{"formula": "Ce3SnO8", "sg": "Pm-3m, no. 221", "xc": "r²SCAN+rVV10", "remark": "doubtful: the cell and its end members may not have kept one structure", "energy relative to the composition-weighted average of CeO2 and SnO2 in their Fm-3m forms [meV/atom]": 89.24}